Calculated properties

Q: What does r²SCAN+rVV10 give for dichlorobis(cyclopentadienyl)hafnium adsorbed on a full inhibitor layer of aniline (bound by aniline → C6H6N* + ½ H2; 2.7 per nm²) on bare W(110) (1.48 nm² cell)?
A: The shortest distance from the molecule's H to an inhibitor's H is 2.06 Å, the height of the precursor's Hf above the undisturbed layer's top heavy atom is 1.6 Å and the net Bader charge of the adsorbed molecule is -0.01 e.

Q: What does r²SCAN+rVV10 give for bis(ethylcyclopentadienyl)ruthenium adsorbed on a full inhibitor layer of pentanenitrile (bound by BuCN → C5H8N* + ½ H2; 2.8 per nm²) on clean (100) surface of TiN (1.78 nm² cell)?
A: The shortest distance from the molecule's H to an inhibitor's H is 2.17 Å, the height of the precursor's Ru above the undisturbed layer's top heavy atom is 1.6 Å and the net Bader charge of the adsorbed molecule is 0.02 e.